Computed values

Calculations on the Br_F defect in trigonal yttrium oxyfluoride with r2SCAN yield a unpaired electrons (charge +2) of 0.0, a unpaired electrons (charge +1) of 1 and a unpaired electrons (charge 0) of 0.0. Calculations on Ca on Al's site in MgAl2O4 spinel (space group Fd-3m) with r2SCAN yield a unpaired electrons (charge 0) of 1 and a unpaired electrons (charge -1) of 0.0. Calculations on a vanadium atom occupying an Al lattice site in tetragonal GaAlSb2 (space group #115) (ordered alloy) with r2SCAN+rVV10 yield a unpaired electrons (charge 0) of 2, a unpaired electrons (charge -1) of 3, a local moment on the V atom (charge 0, in its PAW sphere) of 2.13 μB and a local moment on the V atom (charge -1, in its PAW sphere) of 2.45 μB. Calculations on the Ti_i defect in cubic Ga3AlP4 (space group #215) (ordered alloy) with r2SCAN (remark: a lower state may be missing; the spin is unsure) yield a unpaired electrons (charge +4) of 0.0, a unpaired electrons (charge +3) of 1, a unpaired electrons (charge +2) of 2, a unpaired electrons (charge +1) of 3, a unpaired electrons (charge 0) of 2 and a unpaired electrons (charge -1) of 1. Calculations on Ru on Si's site in HfSiO4 (space group I41/amd) with r2SCAN (remark: the spin is unsure) yield a unpaired electrons (charge +3) of 1, a unpaired electrons (charge +2) of 2, a unpaired electrons (charge -1) of 1, a unpaired electrons (charge -3) of 1, a unpaired electrons (charge -4) of 0.0 and a local moment on the Ru atom (charge +3, in its PAW sphere) of 0.55 μB. With r2SCAN, we obtain for the Cd_Ga defect in cubic GaAl3P4 (space group #215) (ordered alloy) (remark: the spin is unsure) a unpaired electrons (charge +1) of 2, a unpaired electrons (charge 0) of 1, a unpaired electrons (charge -1) of 0.0, a local moment on the Cd atom (charge +1, in its PAW sphere) of 0.08 μB and a local moment on the Cd atom (charge 0, in its PAW sphere) of 0.04 μB. With r2SCAN, we obtain for the Ca_Ga defect in beta-gallia (space group #12) (4i site, CN = 6 (O), mean d = 2.00 Å) a unpaired electrons (charge +1) of 0.0. With r2SCAN, we obtain for the B_P defect in cubic InAl3P4 (space group #215) (ordered alloy) (remark: the spin is unsure) a unpaired electrons (charge +1) of 3, a unpaired electrons (charge -1) of 1, a unpaired electrons (charge -2) of 0.0, a local moment on the B atom (charge +1, in its PAW sphere) of 0.65 μB and a local moment on the B atom (charge -1, in its PAW sphere) of 0.20 μB. With r2SCAN+rVV10, we obtain for the Cl_i defect in tetragonal MgZnSe2 (space group #115) (ordered alloy) (remark: a lower state may be missing) a unpaired electrons (charge 0) of 1 and a unpaired electrons (charge -1) of 0.0. Calculations on Cr on Mo's site in 2H-MoTe2 (space group P63/mmc) with r2SCAN+rVV10 yield a unpaired electrons (charge -1) of 1. With r2SCAN, we obtain for the Si_i defect in cubic lanthanum(III) oxide (remark: a lower state may be missing) a unpaired electrons (charge +4) of 0.0 and a unpaired electrons (charge +3) of 1. Calculations on Nb on Al's site in alpha-AlF3 (space group R-3c) with r2SCAN (remark: the spin is unsure) yield a unpaired electrons (charge +2) of 0.0, a unpaired electrons (charge +1) of 1, a unpaired electrons (charge 0) of 2, a unpaired electrons (charge -1) of 3, a local moment on the Nb atom (charge +1, in its PAW sphere) of 0.82 μB and a local moment on the Nb atom (charge 0, in its PAW sphere) of 1.61 μB. Calculations on Nb on Al's site in YAG (Y3Al5O12) (space group Ia-3d) (on the 16a site with 6 O neighbours at a mean 1.92 Å) with r2SCAN (remark: the spin is unsure) yield a unpaired electrons (charge +2) of 0.0, a unpaired electrons (charge +1) of 1, a unpaired electrons (charge 0) of 2, a unpaired electrons (charge -1) of 3, a unpaired electrons (charge -2) of 2 and a local moment on the Nb atom (charge +1, in its PAW sphere) of 0.77 μB. With r2SCAN, we obtain for the Ga_Zn defect in sphalerite (zinc(II) sulfide) a unpaired electrons (charge +1) of 0.0, a unpaired electrons (charge 0) of 1 and a unpaired electrons (charge -1) of 0.0. With r2SCAN+rVV10, we obtain for the N_Te defect in cubic Mg3CdTe4 (space group #215) (ordered alloy) a unpaired electrons (charge 0) of 1 and a unpaired electrons (charge -1) of 0.0. With r2SCAN+rVV10, we obtain for interstitial Mn in Bi3SbTe6 (space group R-3m) (an ordered alloy) (remark: a lower state may be missing) a unpaired electrons (charge +2) of 5 and a local moment on the Mn atom (charge +2, in its PAW sphere) of 4.30 μB. With r2SCAN, we obtain for the Mn_Ga defect in monoclinic GaAl7N8 (space group #8) (ordered alloy) a unpaired electrons (charge +2) of 2, a unpaired electrons (charge +1) of 3, a unpaired electrons (charge 0) of 4, a unpaired electrons (charge -1) of 5, a local moment on the Mn atom (charge +2, in its PAW sphere) of 1.97 μB and a local moment on the Mn atom (charge +1, in its PAW sphere) of 2.82 μB. With r2SCAN, we obtain for the Au_La defect in rhombohedral perovskite lanthanum aluminum oxide (remark: the spin is unsure; a lower state may be missing) a unpaired electrons (charge +1) of 1 and a unpaired electrons (charge 0) of 0.0. With r2SCAN, we obtain for the Fe_i defect in tetragonal zirconium oxide (remark: a lower state may be missing) a unpaired electrons (charge -2) of 0.0. Calculations on the Re_Hf defect in 1T-hafnium disulphide with r2SCAN+rVV10 (remark: the spin is unsure) yield a unpaired electrons (charge +2) of 1, a unpaired electrons (charge +1) of 2, a unpaired electrons (charge 0) of 3, a unpaired electrons (charge -1) of 2, a unpaired electrons (charge -2) of 1 and a local moment on the Re atom (charge +2, in its PAW sphere) of 1.15 μB. Calculations on the Se_N defect in orthorhombic silicon carbodiimide nitride (space group #41) (site 8b, first coordination shell 1 × C, average site–C distance 1.21 Å) with r2SCAN yield a unpaired electrons (charge +1) of 0.0, a unpaired electrons (charge 0) of 1, a unpaired electrons (charge -1) of 0.0 and a local moment on the Se atom (charge 0, in its PAW sphere) of 0.17 μB. Calculations on the Sr_Mg defect in cubic MgZn3Se4 (space group #215) (ordered alloy) with r2SCAN yield a unpaired electrons (charge +1) of 1 and a unpaired electrons (charge 0) of 0.0. Calculations on Ca on Ge's site in rutile GeO2 (space group P42/mnm) with r2SCAN yield a unpaired electrons (charge -1) of 1 and a unpaired electrons (charge -2) of 0.0. Calculations on Ru on Zr's site in ZrSiO4 (space group I41/amd) with r2SCAN (remark: the spin is unsure) yield a unpaired electrons (charge +2) of 2, a unpaired electrons (charge +1) of 3, a unpaired electrons (charge -1) of 5, a unpaired electrons (charge -4) of 0.0, a local moment on the Ru atom (charge +2, in its PAW sphere) of 1.27 μB and a local moment on the Ru atom (charge +1, in its PAW sphere) of 2.11 μB.